DFT results

Crystal, Symmetry, Method, B0 [GPa]
Sr₃CaGe₂, #72, r2SCAN meta-GGA, 25
SrAgSi₂, #63, r2SCAN meta-GGA, 70
SrMg₂In, #63, r2SCAN meta-GGA, 33
EuZnSi, #194, r2SCAN meta-GGA, 60
In2AsSe, P4/mmm, r2SCAN meta-GGA, 67
VNi₁₂Sn₃, #123, r2SCAN meta-GGA, 197
Nb₄Ir₅Al, #123, r2SCAN meta-GGA, 272
Sr₃In₂As₄, #58, r²SCAN+rVV10, 45
Ag₅AuZn₆, #71, r2SCAN meta-GGA, 111
Cs₂HfMo₃O₁₂, #15, r2SCAN meta-GGA, 25
PdAu₂O₄, #130, r2SCAN meta-GGA, 159
Er₆MnTe₂, #189, r²SCAN+rVV10, 62
MgMnPd₆, #107, r2SCAN meta-GGA, 151
BaSrY₄O₈, #26, r2SCAN meta-GGA, 124
Mg₂MnO₄, #65, r²SCAN+U, 134
SrPt₃Zn₂, #191, r2SCAN meta-GGA, 135
Mg₅Bi, #59, r2SCAN meta-GGA, 41
Fe₂(O₂)F₅, #74, r²SCAN+U, 36
ScNb2B6, P6/mmm, r2SCAN meta-GGA, 265
NbCuIn, I4mm, r2SCAN meta-GGA, 140
BaY₄Si₅O₁₇, #11, r2SCAN meta-GGA, 118
SrAgF₄, #88, r2SCAN meta-GGA, 54
Ba₃MgIn₂, #123, r2SCAN meta-GGA, 22
CaMg₅Rh₂, #71, r2SCAN meta-GGA, 50